Calculated properties

orthorhombic InYBa2Se5 in Cmc2_1, no. 36, under biaxial strain of +1.5% in the (001) plane; PET-OMat-S (machine-learned potential); energy relative to the unstrained cell: 2.299 meV/atom; mean in-plane stress, positive in tension: 0.781 GPa
Ba2SrTi3O9 in P4mm, -1.5% biaxial strain in the (100) plane; rigid-ion Morse (force field) (remark: doubtful); energy relative to the unstrained cell: 4.035 meV/atom; mean in-plane stress, positive in tension: -3.518 GPa